Computed values

Within finite-field PBEsol, those unreacted O-H bonds that were held in place (2 per cell) around the step Hf-O-H* + AlMe3 → Hf-O-AlMe2* + CH4 (earlier: HfCl4 binds at O-H and loses Cl as HCl, then H2O replaces the grafted group's Cl with OH, releasing HCl (three times)) on α-cristobalite SiO2(101) surface with 4.9 single silanol groups per nm² (1.6 nm² cell) (remark: not checked against measurements; each bond is taken as a local mode) is found to have a summed infrared intensity of their stretches (before the step, field normal to the surface) of 15 km/mol.

Those unreacted Si-H bonds that were held in place (7 per cell) around the step Cl* + H* → HCl(g) (at two bonded surface atoms (Ge-Cl and Ge-H)) on Si(110) surface with all other sites capped by H (1.3 nm² cell) was studied in finite-field PBEsol (remark: not checked against measurements; each bond is taken as a local mode), where its summed infrared intensity of their stretches (before the step, field normal to the surface) equals 43 km/mol.

Those unreacted O-H bonds that were held in place (4 per cell) around the step O-HfCl3* + H2O → O-HfCl2(OH)* + HCl (earlier: HfCl4 binds at O-H and loses Cl as HCl) on OH-covered monoclinic HfO2(-111) (2.3 terminal OH nm⁻², 2.3 bridging OH nm⁻²) (1.3 nm² cell) was studied in finite-field PBEsol (remark: not checked against measurements; each bond is taken as a local mode), where its summed infrared intensity of their stretches (before the step, field normal to the surface) equals 86 km/mol.